First-principles data

When H2 adsorbed on Al/Rh-terminated RhAl(110) precovered with 8.9 CH3 per nm² (1.01 nm² cell) is calculated with RPBE//rev-vdW-DF2 (remark: a rough estimate, and no saddle), the energy required to push the molecule through the adsorbed layer, relative to the gas is 0.70 eV.